Q: What does DFT (r2SCAN) give for an O atom (bonded to 2 In, 1 Ga and 1 Zn; 2.79 Å from the defect) at an O vacancy holding one H (charge -1; as H on metal; the missing O was bonded to 1 Ga and 2 Zn; nearest metals In at 1.6 Å, In at 1.8 Å, Zn at 1.9 Å, Zn at 3.5 Å and In at 3.6 Å) in amorphous multicomponent oxide with In, Ga and Zn cations in a mole ratio of 5:1:3 (remark: not checked against measurements; a learned potential made the glass; it may ionize in a larger cell; metals trap two of the electrons, and in HSE06 such forms are almost never as stable as charge +1; without the cell's charged background, about 0.2 eV higher per unit of positive charge; with the core hole its sign may differ)?
A: The initial-state O 1s binding-energy shift (relative to its element's mean in the defect-free film) is -0.01 eV and the initial-state O 1s binding-energy shift (relative to the same atom without the defect) is 0.03 eV.

Q: What does RPBE-D3//r2SCAN+rVV10 give for MeOH adsorbed on bare Si(100), with buckled dimers (p(2×2)) (coverage 0.85 per nm², intact) (remark: the same calculation in r2SCAN+rVV10 missed its lab check)?
A: The adsorption energy (negative if bound) is -0.84 eV.

Task: estimate the HSE06 ΔSCF on r2SCAN+rVV10 geometries result for an S atom (bonded to O and 2 Cl) of gaseous thionyl chloride (SOCl2) (isolated gas-phase molecule).
Answer: core-level S 2p3/2 binding energy (from the vacuum level, calibrated to one measured line) 174.58 eV and core-level S 2p3/2 binding-energy shift (relative to S bonded to 2 H in gaseous H2S) 4.38 eV

Task: estimate the r2SCAN+rVV10 result for an N atom (in C9H17N2Zr; bonded to 2 C and Zr; accepting an H bond from O; one of 2 alike) of the adsorbed product of the step O-H* + ZrCp(NMe2)3 → O-Zr(C5H5)(NMe2)2* + HNMe2 on hydroxylated hexagonal La₂O₃(0001) (10.0 OH/nm²) (coverage = 0.83/nm2) (remark: one of several forms of this termination; the surface is metastable, as it has a lower form; the product may have lower forms).
Answer: shortest bond length N-C 1.44 Å, longest bond length N-C 1.45 Å, bond length N-Zr 2.18 Å, hydrogen-bond length from H to its acceptor (accepted from O) 2.16 Å and height above the adsorbate-free surface's top heavy atom 2.1 Å

Q: What does PBEsol (partly with r2SCAN force constants) + T-matrix and Boltzmann transport give for zinc replacing boron in c-boron monoarsenide (charge -1, defect conc. 1E20 cm-3, w/o free-carrier scattering) (remark: the same calculation in r2SCAN missed its lab check on dopants that give free carriers)?
A: The lattice thermal conductivity at 200 K is 212 W/(m K), the lattice thermal conductivity at 400 K is 132 W/(m K) and the lattice thermal conductivity at 600 K is 102 W/(m K).

Task: estimate the DFT (r2SCAN) result for an O atom (bonded to 2 In and 2 Ga; 3.80 Å from the defect) at an O vacancy (charge +2; the missing O was bonded to 4 In; nearest metals In at 2.3 Å, In at 2.3 Å, In at 2.6 Å, In at 2.6 Å and In at 3.3 Å) in amorphous multicomponent oxide with In, Ga and Zn cations in a mole ratio of 4:2:3 (remark: such values missed their lab check; a learned potential made the glass).
Answer: quadrupole coupling C_Q of ¹⁷O -2.13 MHz and field-gradient asymmetry η 0.82

Q: What does transition-state theory on r2SCAN-D4//PBE0-D3(BJ) give for the gas-phase reaction Sb(NMe2)3 + H2O → Sb(NMe2)2(OH) + HNMe2 (remark: not checked against measurements; the barrier from the reactants' complex may be much higher)?
A: The log10 of the rate per molecule in s⁻¹ under 100 Pa of the co-reactant (200 °C) is 1.4, the log10 of the rate per molecule in s⁻¹ under 100 Pa of the co-reactant (300 °C) is 1.6 and the log10 of the rate per molecule in s⁻¹ under 100 Pa of the co-reactant (400 °C) is 1.7.

Q: What does HISS + transition-state theory with a kT/h prefactor give for regular Ga-O bonding site near the all-amorphous interface of HfO₂ on InGaZnO₄ (1.4 Å into the amorphous InGaZnO4 from interface 1, total charge 0, reaction: among the atoms of Ga-O + H2, a step that breaks Ga-H, Ga-H and O-H and forms Ga-H, Ga-H and O-H) (remark: one path at one site in one model; a more direct path may be much lower; not checked against measurements)?
A: The log10 of the zero-point-corrected forward rate per second (at 125 °C) is 2.4, the log10 of the zero-point-corrected forward rate per second (at 400 °C) is 6.9, the log10 of the zero-point-corrected reverse rate per second (at 125 °C) is -2.7 and the log10 of the zero-point-corrected reverse rate per second (at 400 °C) is 3.9.

Q: What does PBEsol ΔSCF on r2SCAN geometries give for Hf on Si's site next to interstitial F in α-quartz SiO2 (P3221) (charge -1, atom: F with 1 Hf at 2.00 Å and 3 O at 2.48 to 2.56 Å, part of the defect) (remark: such values missed their lab check, which had only other elements)?
A: The core-level F 1s binding-energy shift (relative to F on O's site at charge +1) is -7.44 eV.

Q: What does DFT (r2SCAN) give for an added nitrogen atom in amorphous Ti₃₇Al₂₇C₃₆ (in one cell, at the most stable site, with nearby atoms Al 1.92, Al 1.93, Ti 2.13, Ti 2.15, Ti 2.20 Å away) (remark: a learned potential made the glass)?
A: The Bader charge of N is -2.09 e, the rough partial volume of N is 4.3 Å³ and the largest displacement of a host atom (one of Al) is 0.45 Å.

Task: estimate the detailed balance with unit sticking on optB88-vdW//rev-vdW-DF2 result for the SiCl₃CH₃ adsorbate on the Si termination of hexagonal MoSi₂(10-11) (remark: the same calculation in rev-vdW-DF2 missed its lab check on binding energies).
Answer: log10 of the desorption rate constant in s⁻¹ (200 °C) 10.5, log10 of the desorption rate constant in s⁻¹ (300 °C) 11.4 and log10 of the desorption rate constant in s⁻¹ (400 °C) 12.0

Q: What does ωB97M-V//ωB97X-D3(BJ) give for gas-phase dissociative attachment (e + Ge(SiH₃)₄ → SiH₃⁻ + Ge(SiH₃)₃) (remark: not checked against measurements)?
A: The thermochemical threshold energy at 0 K is 1.54 eV.